Simulation summary

Task: estimate the HSE06@PBE result for HfZr3O8 (P1) (-4.5% biaxial strain in the (001) plane).
Answer: computed VBM–CBM gap 5.95 eV

Task: estimate the r2SCAN+D3(BJ) result for WMoSe3Te (P3m1) (-3.6% biaxial strain in the (0001) plane, other dimensions held).
Answer: ⟨d_NN⟩ 2.540 Å, d_min(Mo–first shell) 2.503 Å and d_max from Mo to its first coordination shell 2.683 Å